First-principles data

Crystal & Space group & Functional & Spectral reflectance R(λ) at 450 nm [%] & Spectral reflectance R(λ) at 550 nm [%] & Spectral reflectance R(λ) at 633 nm [%] & Spectral reflectance R(λ) at 650 nm [%] \\
\hline
tetragonal MgPt$_{6}$Sb & P4/mmm & r²SCAN & 60 & 60 & 60 & 60 \\
monoclinic PtIrS$_{4}$ & C2/m & r2SCAN+rVV10 & 42 & 39 & 34 & 34 \\
tetragonal Mn$_{2}$FeZn & P4mm & r²SCAN & 53 & 52 & 62 & 63 \\
cubic Ti$_{3}$IrAl$_{2}$C & Fd-3m & r²SCAN & 46 & 48 & 49 & 49 \\
K8CaTe6 & I-42m & r2SCAN+rVV10 & 14 & 10 & 11 & 15 \\
cubic PuPt$_{5}$ & F-43m & r²SCAN & 59 & 61 & 62 & 63 \\
tetragonal HfPd$_{4}$Zn$_{2}$Sn & P4/mmm & r²SCAN & 44 & 44 & 44 & 46 \\
orthorhombic PdZn$_{3}$ & Pmmn & r²SCAN & 41 & 67 & 75 & 76 \\
tetragonal TiAgIn$_{2}$ & P4/mmm & r²SCAN & 56 & 52 & 52 & 52 \\
tetragonal Hf$_{2}$Rh$_{3}$In & P4/mmm & r²SCAN & 40 & 40 & 45 & 45 \\
cubic HfPdCuAl & F-43m & r²SCAN & 34 & 44 & 57 & 58 \\
monoclinic Sc$_{3}$Ti$_{2}$TaN$_{6}$ & C2/m & r²SCAN & 17 & 45 & 71 & 73 \\
orthorhombic La$_{2}$Zn$_{5}$Ga$_{3}$ & Ibam & r²SCAN & 54 & 55 & 54 & 54 \\
monoclinic Au$_{3}$In$_{2}$Ga$_{2}$ & C2/m & r²SCAN & 73 & 71 & 72 & 71 \\
tetragonal Co$_{2}$WGa & P4/mmm & r²SCAN & 49 & 48 & 52 & 52 \\
orthorhombic YPd$_{2}$Ga$_{3}$ & Cmcm & r²SCAN & 50 & 50 & 55 & 55 \\
MgHf3Co4 & R-3m & r²SCAN & 49 & 46 & 48 & 48 \\
Nb4C3N & P2/c & r²SCAN & 39 & 60 & 70 & 72 \\
cubic Mg$_{4}$Co$_{7}$Sb$_{6}$ & Im-3m & r²SCAN & 48 & 49 & 52 & 53 \\
orthorhombic Pd$_{2}$Pt$_{5}$Sb & Pbam & r²SCAN & 59 & 63 & 66 & 66 \\
Ca8Zn2Al & Immm & r²SCAN & 54 & 56 & 67 & 68 \\
La8RhIr3Au3 & R-3m & r²SCAN & 39 & 42 & 54 & 56 \\
orthorhombic Au1 N1 Zr2 & Cmcm, no. 63 & r²SCAN & 45 & 56 & 57 & 57 \\
rhombohedral Mg$_{3}$Zr$_{2}$ & R-3m & r²SCAN & 65 & 72 & 74 & 74 \\